The point defect Sn(Se) in wurtzite CdSe (1 in 18) was studied in r2SCAN+D3(BJ), where its calculated largest gap near EF equals 0.285 eV and its calculated gap between the highest occupied and lowest unoccupied levels equals 0.000 eV. Measurements on undoped CdSe (P63mc) find a band gap of 1.74 eV (300 K). The (101̄0) face of Rh₂Pt₇ [P3̄1m, #162] (12.4 Å film) was studied in GGA-PBEsol, where its work function equals 5.17 eV. The point defect Hf(Mo) (site 3 of 3) in Ta₆WMo₅ [C2/m, #12] (1 in 10) was studied in r²SCAN, where its substitution energy E_sub equals 0.94 eV. Zn₄Ga [C2/m, #12] was studied in GGA-PBEsol, where its unit-cell parameter a equals 4.838 angstrom, its lattice parameter b equals 2.906 angstrom, its c equals 10.72 angstrom, its D_calc equals 7.400 g/cm³, its mean NN distance equals 2.626 angstrom and its average distance from Ga to its 12 nearest neighbors equals 2.789 angstrom. Within DFT-LDA, the point defect Ga(Fe) in a sheet of Fe₂NiTe₂ (1 in 8) (remark: doubtful) is found to have a cell spin magnetic moment of 16.36 μB. The point defect Na(Ta) (site 2 of 2) in 4Hb-TaSe₂ [P6₃/mmc, #194] (25% Na) was studied in rVV10, where its near-Fermi-level density of states (DOS, window half-width ≈ 0.4 eV) equals 0.618 states/eV per atom. The (101̄0) face of Mg₅Y [R32, #155] (9.6 Å film) was studied in r²SCAN, where its work function equals 3.31 eV. The point defect Si(B) in Al₂BAs₃ [I4̄m2, #119] (1 in 5) was studied in DD-RSH-CAM, where its calculated largest gap near EF equals 1.109 eV and its calculated gap between the highest occupied and lowest unoccupied levels equals 0.000 eV.